PBEsol gives Sn substituting for Al at the Σ3 (111)[1-10] symmetric tilt grain boundary in CsCl-type NiAl (one solute atom per 0.57 nm²) (remark: not checked against measurements; the fracture surfaces are metastable) a change in Griffith work of interfacial separation per solute atom (Rice-Wang, negative if embrittling), solute at the energetically preferred site on either fracture surface of -1.20 eV. r2SCAN predicts that an In atom (bonded to 5 O; 3.96 Å from the defect) at interstitial H (charge -1; as H on metal; nearest metals In at 1.7 Å, In at 2.5 Å, In at 3.1 Å, In at 3.3 Å and In at 3.4 Å) in amorphous In-Zn-O with In:Zn = 5:1 (remark: such values missed their lab check, which had only other elements; a learned potential made the glass; usually not the lowest form at this charge; includes a lasting rearrangement of the glass) has a ¹¹⁵In quadrupole coupling C_Q (eQV_zz/h) of 271 MHz and a η (EFG) of 0.80. PBEsol on HSE06 geometries gives the hafnium–zirconium complex (Hf_Al–Zr_Al) in w-AlN (charge -1, spin 1/2, about Cs symmetry, nucleus: N with 3 Al at 1.87 to 1.88 Å, 1 Hf at 2.14 Å and 1 Zr at 2.67 Å, 2.67 Å from the atom with the most spin) an a_iso(¹⁴N) of -0.32 MHz, a ¹⁴N dipolar HFCC A_dip (A∥ = A_iso + 2A_dip) of 1.53 MHz, a quadrupolar coupling constant CQ for nitrogen-14 of -1.02 MHz and a spin density integrated over the atom's Voronoi cell of 0.048 electrons. rev-vdW-DF2 gives the band of the rock of CH3 bonded to Si (the 3rd highest in wavenumber of 3 such; one mode per cell) at the reacting site before the step O-SiMe3* + Al2Me6 → O-Al2Me5* + SiMe4 (earlier: SiMe3(NMe2) binds at O-H and loses NMe2 as HNMe2) on OH-terminated α-cristobalite SiO₂(101) with 4.9 single Si-OH groups per nm² (computational cell 1.6 nm² in area) (remark: not checked against measurements) an IR intensity per cell with the field normal to the surface of 0.0 km/mol. r2SCAN+rVV10 predicts that the reaction Zn-O + HCl → Zn-Cl + H-O of one molecule with one Zn-O bond in amorphous InGaZnO4 (lowest found in a search over such bonds) (remark: this method missed its lab check on reaction energies; a learned potential made the glass; the search is unsure in glasses with a metal; the attacked bond doesn't fully break) has a ΔEr with respect to the isolated gas molecule and the empty glass host (exothermic if < 0) of -1.14 eV. DD-r2SCAN gives the carbon–yttrium complex (C_O–Y_Zr) in m-ZrO₂ (lowest formation energy configuration for each q) (remark: the supercell may bias an open shell's anisotropy; not checked against measurements) a lowest eigenvalue of the elastic dipole tensor in charge state 0 (positive for lattice expansion) of 6.3 eV, an intermediate principal elastic dipole component, charge 0 (sign convention: positive = expansive) of 12.6 eV and a P1 in the 0 charge state (elastic dipole principal values ordered P1 ≥ P2 ≥ P3, positive for dilatation of the crystal) of 20.3 eV. RPBE on r2SCAN geometries predicts that K in solid solution in cubic ScAl intermetallic (No. 221) (chemical-potential range limited by precipitation of the pure elements or by vacancies forming spontaneously, without other compounds as competing phases) (remark: the same calculation in r2SCAN missed its lab check; this route is in doubt) has an activation energy for Al-vacancy-mediated diffusion at equilibrium under Sc-rich conditions, referenced to the most stable site of 2.89 eV and an activation energy for Al-vacancy-mediated diffusion at equilibrium under Al-rich conditions, referenced to the most stable site of 5.48 eV. HSE06 ΔSCF on r2SCAN+rVV10 geometries gives a Zn atom (in C2H5Zn; bonded to C, and to Ge of the surface) of the adsorbed product of the step Ge-H* + ZnEt2 → Ge-ZnEt* + C2H6 on Ge(100)-(2×1), with one H on each dimer atom (coverage 0.78 per nm²) (remark: its lab check passed, but had no case like this; its calibration, in a metal, may not carry over; the product may have lower forms) a Zn 2p3/2 core-level binding energy (CLBE, from the surface's pre-adsorption vacuum level, aligned to one measured peak) of 1027.10 eV. rev-vdW-DF2 predicts that the reaction C6H6* → cyclo[CCHCHCHCHCH]* + H* on Mo/Si-terminated tetragonal MoSi2(110) (remark: not checked against measurements) has a reaction energy for separately adsorbed reactants and products of 0.12 eV. DD-RSH-CAM predicts that a ruthenium interstitial defect in cubic ordered Mg₀.₁₂₅Zn₀.₈₇₅Se (No. 216) (ordered alloy) (remark: a lower state may be missing; this method missed its lab check on levels) has a zero-phonon line for electron capture in charge state +2 of 1.98 eV, an E_rel (e⁻ capture at q = +2) of 0.53 eV, an average phonon energy for electron capture in charge state +2 of 22 meV, a S (Huang–Rhys, lower bound) for e⁻ capture at q = +2 of 24.7, a configuration-coordinate crossing-point barrier for electron capture by the +2 charge state of 0.99 eV and a free-to-bound emission peak (radiative electron capture, initial q = +2) of 1.45 eV. B2GP-PLYP-D3(BJ)//ωB97X-D3(BJ) predicts that the gas-phase dissociative electron attachment e⁻ + Hf(NMe2)3(NSi2H6) → Hf(NMe2)3 + NSi2H6⁻ (remark: not checked against measurements) has a thermochemical reaction threshold ΔE(0 K) of 2.40 eV. r2SCAN predicts that W replacing Cu at the coincidence-site interface joining the Al-terminated (001) face of θ-CuAl₂ to the (001) face of TiN (1 solute per 0.72 nm², 1:4 surface unit cell match, twist angle 0°, TiN strain 0.3% and 0.3%) (remark: not checked against measurements; an idealized interface, with no sites tried inside the TiN; may depend strongly on the coverage) has an E_seg^FS, substitutional solute from bulk CuAl₂ to the CuAl₂ fracture surface (negative = bound) of -0.35 eV.